* α-cristobalite SiO2(101) with 4.9 single silanols per nm², band of the bend of OH bonded to Si and Zr (one mode per cell) at the reacting site after the step Zr-O-H* + HfCl4 → Zr-O-HfCl3* + HCl (earlier: ZrCl4 binds at O-H and loses Cl as HCl, then H2O replaces the grafted group's Cl with OH, releasing HCl (three times)), 1.6 nm² cell: r2SCAN+rVV10 (remark: not checked against measurements; the product may have lower forms) IR intensity per cell with the field normal to the surface 150 km/mol